According to DFT (PBE), an isolated sheet of Pt₄Se₇Te (remark: doubtful) has a VBM depth below vacuum of 4.89 eV.